DFT results

Rh₂Si in No. 62, rhodium-on-silicon antisite | r2SCAN + dilute-defect thermodynamics (remark: not checked against measurements) | effective (Arrhenius) formation energy at 300 °C (stoichiometric crystal) 1.42 eV | effective (Arrhenius) formation energy at 300 °C (0.2 at.% excess Rh) 0.00 eV | effective (Arrhenius) formation energy at 300 °C (0.2 at.% excess Si) 4.15 eV
CaSi2 in R-3m, Ca vacancy | RPBE + dilute-defect thermodynamics (remark: the same calculation in r2SCAN missed its lab check on diffusion in compounds) | effective (Arrhenius) formation energy at 300 °C (stoichiometric crystal) 0.81 eV | effective (Arrhenius) formation energy at 300 °C (0.2 at.% excess Ca) 2.44 eV | effective (Arrhenius) formation energy at 300 °C (0.2 at.% excess Si) 0.00 eV
OsSi in No. 221, vacancy on the silicon sublattice | r2SCAN + dilute-defect thermodynamics (remark: this method missed its lab check on diffusion in compounds; uses lower magnetic states in which it wasn't relaxed) | effective (Arrhenius) formation energy at 300 °C (stoichiometric crystal) 0.89 eV | effective (Arrhenius) formation energy at 300 °C (0.2 at.% excess Os) 0.00 eV | effective (Arrhenius) formation energy at 300 °C (0.2 at.% excess Si) 1.78 eV
NiSi₂ in No. 225, Si_Ni–Ni_i defect pair, energetically most favorable configuration among those sampled | PBEsol + dilute-defect thermodynamics (remark: not checked against measurements; which defect holds an off-stoichiometry is unsure) | effective (Arrhenius) formation energy at 300 °C (stoichiometric crystal) 3.50 eV | effective (Arrhenius) formation energy at 300 °C (0.2 at.% excess Ni) 3.79 eV | effective (Arrhenius) formation energy at 300 °C (0.2 at.% excess Si) 3.08 eV
YSi in Cmcm, Y vacancy | r2SCAN + dilute-defect thermodynamics (remark: this method missed its lab check on diffusion in compounds; uses lower magnetic states in which it wasn't relaxed) | effective (Arrhenius) formation energy at 300 °C (stoichiometric crystal) 2.08 eV | effective (Arrhenius) formation energy at 300 °C (0.2 at.% excess Si) 0.71 eV | effective (Arrhenius) formation energy at 300 °C (0.2 at.% excess Y) 4.16 eV
PdSi in No. 62, palladium-on-silicon antisite | r2SCAN + dilute-defect thermodynamics (remark: not checked against measurements) | effective (Arrhenius) formation energy at 300 °C (stoichiometric crystal) 1.67 eV | effective (Arrhenius) formation energy at 300 °C (0.2 at.% excess Pd) 0.05 eV | effective (Arrhenius) formation energy at 300 °C (0.2 at.% excess Si) 3.13 eV
TiSi in No. 62, vacancy on the titanium sublattice | r2SCAN + dilute-defect thermodynamics (remark: this method missed its lab check on diffusion in compounds; uses lower magnetic states in which it wasn't relaxed) | effective (Arrhenius) formation energy at 300 °C (stoichiometric crystal) 2.31 eV | effective (Arrhenius) formation energy at 300 °C (0.2 at.% excess Si) 0.47 eV | effective (Arrhenius) formation energy at 300 °C (0.2 at.% excess Ti) 4.00 eV
CaSi in No. 63, interstitial calcium, most favourable hollow-site position identified, excluding dumbbell configurations | PBEsol + dilute-defect thermodynamics (remark: not checked against measurements) | effective (Arrhenius) formation energy at 300 °C (stoichiometric crystal) 3.49 eV | effective (Arrhenius) formation energy at 300 °C (0.2 at.% excess Ca) 1.91 eV | effective (Arrhenius) formation energy at 300 °C (0.2 at.% excess Si) 4.46 eV
W₅Si₃ in No. 140, vacancy on the tungsten sublattice, site symmetry -42m, multiplicity 4 | r2SCAN + dilute-defect thermodynamics (remark: this method missed its lab check on diffusion in compounds) | effective (Arrhenius) formation energy at 300 °C (stoichiometric crystal) 0.50 eV | effective (Arrhenius) formation energy at 300 °C (0.2 at.% excess Si) 0.00 eV | effective (Arrhenius) formation energy at 300 °C (0.2 at.% excess W) 0.68 eV
Al₃V in No. 139, vacancy on the aluminum sublattice, Wyckoff multiplicity 2, site symmetry 4/mmm, D0_22 structure | RPBE + dilute-defect thermodynamics (remark: the same calculation in r2SCAN missed its lab check on diffusion in compounds) | effective (Arrhenius) formation energy at 300 °C (stoichiometric crystal) 1.63 eV | effective (Arrhenius) formation energy at 300 °C (0.2 at.% excess Al) 2.02 eV | effective (Arrhenius) formation energy at 300 °C (0.2 at.% excess V) 1.34 eV
AuAl2 in Fm-3m, Al vacancy | RPBE + dilute-defect thermodynamics (remark: the same calculation in r2SCAN missed its lab check on diffusion in compounds) | effective (Arrhenius) formation energy at 300 °C (stoichiometric crystal) 1.20 eV | effective (Arrhenius) formation energy at 300 °C (0.2 at.% excess Al) 1.59 eV | effective (Arrhenius) formation energy at 300 °C (0.2 at.% excess Au) 0.82 eV
Al3Lu in Pm-3m, Lu on Al's site paired with interstitial Al, lowest such form found | PBEsol + dilute-defect thermodynamics (remark: not checked against measurements) | effective (Arrhenius) formation energy at 300 °C (stoichiometric crystal) 3.62 eV | effective (Arrhenius) formation energy at 300 °C (0.2 at.% excess Al) 4.81 eV | effective (Arrhenius) formation energy at 300 °C (0.2 at.% excess Lu) 2.06 eV